compound & symmetry & system & theory & remark & result \\
\hline
PbTiO3 & R3m & - & B3LYP & - & calculated energy gap 3.66 eV \\
Ti$_{2}$SrBaO$_{6}$ & Imm2, no. 44 & uniaxial strain ε = -1.2% along [100] & DFT-PBEsol & - & unit-cell parameter a 5.522 Å; length of lattice vector b 7.885 Å; unit cell dimension c 5.606 Å; volumetric mass density 5.669 g cm⁻³; mean distance to the closest neighbouring atom 2.071 Å; minimum first-shell distance around Ti 1.886 Å \\
ZrSSe & - & 2D sheet & DFT-PBEsol & doubtful & E$_{vac}$ − E$_{CBM}$ 5.19 eV \\
NbTiSr$_{2}$O$_{6}$ & Fm-3m, no. 225 & uniaxial strain ε = +0.5% along [110] & DFT-PBEsol & - & N(E) within ~0.2 eV of E$_{F}$ 0.204 states/eV per atom; strain energy per atom 0.222 meV/atom; uniaxial stress σ (positive in tension) 1.223 GPa \\
MgNiO2 & C2/m & - & DFT-r2SCAN & not the ground state & volumetric mass density 5.226 g cm⁻³; mean distance to the closest neighbouring atom 2.085 Å; unit-cell parameter a 5.142 Å; length of lattice vector b 2.970 Å; unit cell dimension c 5.083 Å; angle between the a and c axes of the conventional cell 109.7 ° \\
BiInSr & P6$_{3}$/mmc, no. 194 & - & LAK & - & N(E) within ~0.2 eV of E$_{F}$ 0.354 states/eV per atom \\
SnSi$_{4}$C$_{5}$ & P3m1, no. 156 & uniaxial strain ε = -2% along [0001] & DFT-PBE & - & calculated direct gap E$_{g}$,dir 2.624 eV \\
Fe$_{2}$WB$_{3}$ & Amm2, no. 38 & - & DFT-r2SCAN & - & magnetic moment 0.70 μ_B/atom \\
MoSb & P63/mmc & - & DFT-PBEsol & - & volume 20.8 Å^3/atom \\
AlBN$_{2}$ & R3m, no. 160 & (0001) plane strained biaxially by +2% & PET-OMat-S (machine-learned potential) & - & volume 8.6 Å^3/atom \\
Sc$_{2}$Ge$_{2}$Se$_{5}$ & - & 2D sheet, ε$_{biax}$ = -1% in plane & DFT-PBE & - & E$_{vac}$ − E$_{CBM}$ 4.74 eV \\
NiFeCd$_{2}$O$_{5}$ & Ima2, no. 46 & - & PBE+U & - & magnetic moment 0.44 μ_B/atom \\